Simulation summary

a Si dangling bond (backed by two O and one Ge) near the interface of SiO2 on Ge(001) (1.1 Å into the amorphous SiO2 from interface 2, total charge +1, reaction: Si-H → bare Si + H in a nearby bond) was studied in r2SCAN (remark: one path at one site in one model; a route with other bond changes is lower; more than one step, with one saddle converged; only H's modes are counted, with one too many at the saddle; the same calculation in HSE06 missed its lab check), where its zero-point energy correction to the forward activation energy, with hydrogen equals -0.068 eV, its zero-point energy contribution to the forward reaction barrier for deuterium equals -0.048 eV, its ZPE correction to the reverse activation energy (H) equals -0.007 eV, its zero-point shift of the backward barrier, ²H equals -0.005 eV, its ΔZPE of reaction for H equals -0.061 eV and its ZPE(final state) − ZPE(initial state), D isotope equals -0.043 eV.

Within r2SCAN, an N DB with three Al back bonds near the Al2O3/(0001) Al0.25Ga0.75N interface (1.1 Å into the Al0.25Ga0.75N from interface 2, the N face, (000-1), of Al0.25Ga0.75N against Al2O3, total charge 0, reaction: N-H → bare N + H on a nearby anion) (remark: one path at one site in one model; only H's modes are counted; not checked against measurements) is found to have a zero-point energy correction to the forward activation energy, with hydrogen of -0.150 eV, a zero-point energy contribution to the forward reaction barrier for deuterium of -0.106 eV, a ZPE correction to the reverse activation energy (H) of -0.143 eV, a zero-point shift of the backward barrier, ²H of -0.101 eV, a ΔZPE of reaction for H of -0.007 eV and a ZPE(final state) − ZPE(initial state), D isotope of -0.005 eV.